Calculations on BaNi2S3 [Cmcm] with r2SCAN yield a shortest Ni–S bond length of 2.20 Å and a shortest Ba–S bond length of 3.25 Å.

With r2SCAN+rVV10, we obtain for La10Ru2Br15 [P-1] a shortest La–Ru bond length of 2.75 Å and a shortest La–Br bond length of 3.01 Å.

With r2SCAN, we obtain for SrMg2AuGe [I4mm] a shortest Au–Ge bond length of 2.61 Å, a shortest Mg–Ge bond length of 2.75 Å and a shortest Sr–Ge bond length of 3.38 Å.

With r2SCAN, we obtain for Na2SrGeS4 [R3c] a shortest Ge–S bond length of 2.21 Å, a shortest Na–S bond length of 2.80 Å and a shortest Sr–S bond length of 3.00 Å.